Calculated properties

Within HSE06, an O vacancy (charge +1; the missing O was bonded to 1 In and 3 Zn; nearest metals In at 2.1 Å, Zn at 2.1 Å, Zn at 2.4 Å, Zn at 3.0 Å and Zn at 3.1 Å) in low-density non-crystalline InGaZnO4 (mass density 4.75 g/cm³) (remark: not checked against measurements; a learned potential made the glass; it may ionize in a larger cell) is found to have an energy relative to the mean of the two neighbouring charge states (positive if this form is never stable) of 0.66 eV.